TaNbRu2Ir4 (Pmm2); DFT (r2SCAN); DOS near EF (about ±0.2 eV): 0.645 states/eV per atom
ZrSnS2Se2, sheet, +1% biaxial strain in its plane; WC; DOS near EF (about ±0.2 eV): 0.139 states/eV per atom